Calculated properties

[rev-vdW-DF2//r2SCAN+rVV10] (111) facet of CaF₂, reaction Ca* + CO(g) → Ca(CO)* at a top Ca atom (originally bonded to 7 F), 1.52 nm² cell (remark: not checked against measurements): energy of reaction for ligand uptake = -0.21 eV
[HSE06-D3(BJ)//r2SCAN+rVV10] GaN(0001) with 75 % Cl coverage relative to top-layer Ga, reaction Ga(acnac)* + Cl* + Hacnac(g) → Ga(acnac)2* + HCl(g) (acnac = 4-iminopent-2-en-2-olate) at a top Ga atom (originally bonded to 3 N and 2 Cl), 1.05 nm² cell (remark: not checked against measurements; a state is an ion pair, not a neutral adsorbed molecule; a state may be metastable; crowded by its periodic images; the polar slab has an unscreened field): energy of reaction for ligand uptake = 2.69 eV